{"formula": "ZrNiSi2", "sg": "Cmcm", "xc": "r2SCAN meta-GGA", "g(EF) [per eV per atom]": 0.19}